DFT results

compound & system & method & remark & result \\
\hline
indium zinc oxide (amorphous, 1 In per 3 Zn) & O atom (bonded to 2 In and 2 Zn; 3.47 Å from the defect) at an O vacancy holding one H (charge +1; as H on metal; the missing O was bonded to 1 In and 3 Zn; nearest metals Zn at 1.7 Å, In at 2.1 Å, Zn at 2.2 Å, Zn at 2.5 Å and Zn at 3.1 Å) & HSE06 on r²SCAN geometries & such values missed their lab check; a learned potential made the glass & quadrupole coupling C_Q of ¹⁷O -2.06 MHz \\
HCOOH on unpassivated RuO$_2$(110) & molecular adsorption, coverage 0.85 nm⁻² & r²SCAN+rVV10 & this method missed its lab check; the slab's magnetism is unchecked; the slab's magnetism is probably much exaggerated; at best metastable, as a reacted form is lower in r2SCAN+rVV10 & adsorption energy (negative if bound) -1.49 eV \\